Task: estimate the transition-state theory on PBEsol result for a single Au adatom at a close-packed step of Rh(100) (remark: the same calculation in r2SCAN+rVV10 missed its lab check on barriers).
Answer: hop-over (roll-over) step-descent rate per path at 25 °C 0.072 s⁻¹, hop-over (roll-over) step-descent rate per path at 100 °C 37 s⁻¹, hop-over (roll-over) step-descent rate per path at 250 °C 44000 s⁻¹ and hop-over (roll-over) step-descent rate per path at 400 °C 2.3e+06 s⁻¹

Q: What does r2SCAN+rVV10 give for polar orthorhombic (Pca21) HfO2 with Y on 12.5% of the cation sites, Ge on 6.25% of the cation sites and compensating vacancies on 3.12% of the O sites (stress-free, one quasi-random Hf26Y4Ge2O62 cell, single domain, axis 1 the long one and 3 along the polarization as counted from fluorite)?
A: The clamped-ion elastic stiffness C33 is 438 GPa.

Q: What does r2SCAN+rVV10 give for S-covered Mo(211) at a coverage of 4.1 S atoms/nm², starting from the clean surface (0.97 nm² slab cell) (remark: from a provisional projection; r2SCAN+rVV10's magnetism here may be an artefact)?
A: The ⟨ICOHP⟩ of intact Mo–Mo back bonds, before modification, surface Mo sites taking up 1 added S is -2.13 eV and the ⟨ICOHP⟩ of intact Mo–Mo backbonds, after modification, surface Mo with 1 added S is -2.02 eV.

Q: What does G0W0@ωB97X-D3(BJ)//ωB97X-D3(BJ) give for gaseous Al(GeH3)Cl2 (name: dichloro(germyl)aluminium) (remark: not checked against measurements)?
A: The binding energy of occupied level 2, counted from the highest, with levels of like energy grouped is 11.9 eV, the binding energy of occupied level 3, counted from the highest, with levels of like energy grouped is 12.2 eV, the binding energy of occupied level 4, counted from the highest, with levels of like energy grouped is 12.5 eV, the binding energy of occupied level 5, counted from the highest, with levels of like energy grouped is 12.6 eV, the binding energy of occupied level 6, counted from the highest, with levels of like energy grouped is 12.8 eV and the binding energy of occupied level 7, counted from the highest, with levels of like energy grouped is 12.8 eV.

Q: What does r²SCAN give for an O atom (bonded to 1 In and 3 Zn; 2.41 Å from the defect) at interstitial H (charge -1; as H on metal; nearest metals Zn at 1.6 Å, Zn at 1.7 Å, In at 3.0 Å, Zn at 3.0 Å and In at 3.1 Å) in amorphous In-Zn mixed oxide with a molar In-to-Zn ratio of 1:3 (remark: not checked against measurements; a learned potential made the glass; the structure isn't a minimum in HSE06; usually not the lowest form at this charge; without the cell's charged background, about 0.2 eV higher per unit of positive charge; with the core hole its sign may differ)?
A: The initial-state O 1s core-level shift (CLS) from the mean O binding energy in the defect-free film is -0.37 eV and the initial-state ΔBE(O 1s) vs. the same atom without the defect is -0.32 eV.

Task: estimate the RPBE//rev-vdW-DF2 result for the elementary step *Si₂Cl₆ → *SiCl₂SiCl₃ + *Cl on Si-terminated C54-TiSi₂(111) in the presence of 1.7 preadsorbed C₆H₆ per nm² (slab cell with a surface area of 1.82 nm²) (remark: the reactant is unbound in this method, so this means little).
Answer: forward activation barrier from the adsorbed reactant 0.80 eV

Q: What does PBE0-D3(BJ)/SMD//B3LYP-D4 give for the water-phase oxidation of Si-Si in the silicon model cluster SiF₃-SiH₃ by peroxyacetic acid with HF (microsolvated by 3 additional waters, 1 M etchant with its components preassociated, oxidation via a stepwise route) (remark: this method missed its lab check)?
A: The Gibbs free energy of the reactant complex relative to the separated reactants at 25 °C is 25.2 kJ/mol, the ΔG‡(TS1) relative to separated reactants (Si–O formation + 3 H transfers, 25 °C) is 29.8 kJ/mol, the Gibbs free energy of the intermediate (adduct) relative to the separated reactants at 25 °C is 24.1 kJ/mol, the ΔG(TS2) vs. separated reactants (Si–O forming, Si–Si and O–O breaking, 25 °C) is 38.9 kJ/mol and the G_rel of the product complex (25 °C, reference: infinitely separated reactants) is -522.0 kJ/mol.

Q: What does DD-r2SCAN give for the complex formed by a Si substitutional and a N substitutional in alpha-Ge (lowest-energy configuration for each charge state)?
A: The lowest eigenvalue of the elastic dipole tensor in charge state +1, with the Fermi level at the VBM (positive for lattice expansion) is -14.0 eV, the intermediate principal component of the defect elastic dipole in charge state +1, Fermi energy at the valence-band maximum, positive for a defect that expands the host is -12.2 eV and the P1 in the +1 charge state for EF = Ev (elastic dipole principal values ordered P1 ≥ P2 ≥ P3, positive for dilatation of the crystal) is -12.2 eV.

Q: What does HSE06 on r2SCAN+rVV10 geometries give for a SnSSe/ZrSe₂ van der Waals bilayer in AbC BcA stacking, upper SnSSe layer with Se facing ZrSe₂, S facing vacuum and Sn in between (atomic planes listed from the bottom, A/B/C for anions, layers strained to share one in-plane unit cell) (remark: not checked against measurements)?
A: The computed VBM–CBM gap is 1.00 eV.

Task: estimate the r²SCAN result for Ga at the B position in ZrB₂ [P6/mmm, no. 191] (remark: not checked against measurements; may not be converged with the cell's size).
Answer: dissolution energy of Ga with elemental bulk Ga and B as reference states 2.80 eV

Task: estimate the r2SCAN on r2SCAN+rVV10 geometries result for reacted 2,2,6,6-tetramethyl-3,5-heptanedione (enol) (turned into C12H23O2 (with CH3 from the slab, on Si)) on a-SiO₂ with 2.1 OSiMe3/nm² and 2.1 OH/nm² (at a coverage of 0.69/nm²) (remark: one small patch, and a learned potential made the glass; the surface is metastable, as it has a lower form; other products may be lower).
Answer: ΔE_vac relative to the adsorbate-free surface 0.23 eV

Task: estimate the RPBE//rev-vdW-DF2 result for HI(ads) + O(ads) → OH(ads) + I(ads) on Al-terminated NiAl(100) (remark: probably too high; no saddle, as the path falls straight to the products; the top lies below the separated reactants or products).
Answer: energy barrier of the proposed pathway from the isolated adsorbed reactants -0.08 eV

Task: estimate the rev-vdW-DF2 result for one iridium atom adsorbed on a 1T-phase PtSe₂ monolayer (remark: the same calculation in r2SCAN+rVV10 missed its lab check on metal adatoms; a lower site was missed; the adatom is metastable, as it's lower once it enters or rearranges the surface).
Answer: adsorption energy relative to the free atom (negative = bound) -3.939 eV

Q: What does r2SCAN+rVV10 give for a surface Pt atom (bonded to 9 Pt, and to Ge of the adsorbate; 0.1 Å above the adsorbate-free surface's top heavy atom) beside the adsorbed product of the step GeH4 → GeH3* + H* on adsorbate-free Pt(111) (at a coverage of 0.94/nm²) (remark: the program warned about the relaxation's electronic state; the product may have lower forms)?
A: The lower end of the Pt–Pt bond-length range is 2.76 Å, the maximum bond distance r_max(Pt–Pt) is 2.86 Å and the Pt(surface)-Ge(adsorbate) bond distance is 2.41 Å.

Task: estimate the RPBE//r2SCAN+rVV10 result for the reaction Co* + 2 Cl* + 2 CH3OH(g) → Co(OCH3)2(g) + 2 HCl(g) at the added Co atom (originally bonded to 4 Cl) on CoCl2(10-14) with one added CoCl2 unit (1.49 nm² cell) (remark: r2SCAN+rVV10 missed its lab check on which materials etch; its electronic state is in doubt).
Answer: overall reaction energy per atom removed 1.73 eV

Q: What does TASK give for a regular Si-Si bond with added OH near the interface of nitrided SiO2 on Si(001) (1.2 Å from interface 1 on the Si side) (remark: one site in one model; shallow levels aren't counted; a lower structure may be missing)?
A: The charge state of lowest formation energy with EF at the silicon valence band edge is 1 e and the q(EF = EC), Si is -1 e.